We ran HSE on Ti(CO3)2 (R-3) and found that its calculated E_gap is 3.9 eV. We ran r2SCANh on rhombohedral BiNaSe₂ (R-3m) and found that its calculated E_gap is 1.9 eV. When tetragonal CdSiP₂ (I-42d) is calculated with HSE06+D3, the calculated E_gap is 1.9 eV. As measured, it has a band gap of 2.21 eV (chalcopyrite, 300 K, pseudodirect, undoped). We ran r2SCAN+U+rVV10 on tetragonal VFeSbO₆ (P4₂nm) and found that its calculated E_gap is 1.7 eV. We ran HSE on monoclinic TcSn₃Hg₄Ag₈Se₁₆ (Cm) and found that its calculated E_gap is 0.5 eV. When Ca2ScGaO5 (Ima2) is calculated with DD-RSH-CAM with spin-orbit coupling, the calculated E_gap is 6.0 eV. When Ba4ZnSn11O16 (Pm) is calculated with r2SCANh, the calculated E_gap is 2.5 eV. When orthorhombic ScBiSe₃ (Pnma) is calculated with r²SCAN, the calculated E_gap is 1.4 eV.